Calculated properties

compound & symmetry & case & method & electron affinity [eV] \\
\hline
tetragonal Ba$_{2}$CuWO$_{6}$(112) slab & I4/mmm & a half layer of O termination above O, from the bulk band edges & HSE06 hybrid DFT & 3.36 \\
InAl2N3 & Cmc21 & (310) surface, ending in InAlN2 over Al, from the bulk band edges & r2SCAN meta-GGA & 3.24 \\
monoclinic Sr$_{2}$FeTaO$_{6}$(10-1) slab & P2$_{1}$/c & a half layer of O termination above a half layer of O and O, from the bulk band edges & r2SCAN+U & 3.95 \\
C8H4N4O2Pb & C2221 & (111) surface, ending in H over 2 N, from the bulk band edges & r2SCAN+rVV10 & 2.95 \\
monoclinic BaPO$_{3}$F(110) slab & P2$_{1}$/c & F termination above O and O, from the bulk band edges & r2SCAN meta-GGA & 0.93 \\
orthorhombic Y$_{2}$WO$_{6}$(011) slab & P2$_{1}$2$_{1}$2$_{1}$ & a half layer of O termination above a half layer of O and WO, from the bulk band edges & HSE06 hybrid DFT & 3.53 \\
orthorhombic SnWO$_{4}$(110) slab & Pnna & O termination above O, O, W and O, from the bulk band edges & HSE06 hybrid DFT & 4.17 \\
orthorhombic ordered CdTe$_{0.75}$S$_{0.25}$(100) slab & Pmn2$_{1}$ & Cd$_{2}$TeS termination above Cd, from the bulk band edges & r2SCAN+rVV10 & 4.36 \\